the gas-phase dissociation GeH(CF3) → GeH + CF3 by ωB97M-V//ωB97X-D3(BJ) (remark: not checked against measurements) → bond cleavage energy at 0 K 2.74 eV
the gas-phase dissociation Mo(cod)(CO)4 → Mo(CO)4 + cod, cod: 1,5-cyclooctadiene by B2GP-PLYP-D3(BJ)//ωB97X-D3(BJ) (remark: not checked against measurements) → bond cleavage energy at 0 K 2.58 eV
cleavage of the C₂H₃–CH₃ bond in gas-phase C₃H₆, parent molecule: propene by ωB97M-V//ωB97X-D3(BJ) (remark: not checked against measurements) → bond cleavage energy at 0 K 4.33 eV
the gas-phase dissociation InMeF(dmp) → InMe(dmp) + F, dmp: 3-dimethylaminopropyl by B2GP-PLYP-D3(BJ)//ωB97X-D3(BJ) (remark: not checked against measurements) → bond cleavage energy at 0 K 5.45 eV
reaction TaClBr₄(g) → TaClBr₃(g) + Br(g) by ωB97M-V//ωB97X-D3(BJ) (remark: not checked against measurements) → bond cleavage energy at 0 K 2.65 eV
the gas-phase dissociation SnMe3(GeH3) → SnMe3 + GeH3 by r²SCAN-D4//ωB97X-D3(BJ) (remark: not checked against measurements) → bond cleavage energy at 0 K 2.64 eV
the gas-phase dissociation SO2Cl → SOCl + O by ωB97M-V//ωB97X-D3(BJ) (remark: not checked against measurements) → bond cleavage energy at 0 K 3.57 eV
the gas-phase dissociation Mo(CO)2(N2) → Mo(CO)(N2) + CO by r²SCAN-D4//ωB97X-D3(BJ) (remark: not checked against measurements; a ground state's spin is unsure) → bond cleavage energy at 0 K 2.50 eV
reaction BHCl(g) → BH(g) + Cl(g) by ωB97M-V//ωB97X-D3(BJ) (remark: not checked against measurements) → bond cleavage energy at 0 K 4.40 eV
gas-phase dissociation HNEt2 → NEt2 + H, parent molecule: diethylamine by B2GP-PLYP-D3(BJ)//ωB97X-D3(BJ) (remark: not checked against measurements) → bond cleavage energy at 0 K 3.87 eV
gas-phase dissociation ZrCpCl2 → ZrCl2 + Cp by r²SCAN-D4//ωB97X-D3(BJ) (remark: not checked against measurements) → bond cleavage energy at 0 K 4.58 eV
cleavage of the ZrCl₄–H₂O bond in gas-phase ZrCl₄(OH₂) by ωB97M-V//ωB97X-D3(BJ) (remark: not checked against measurements) → bond cleavage energy at 0 K 0.64 eV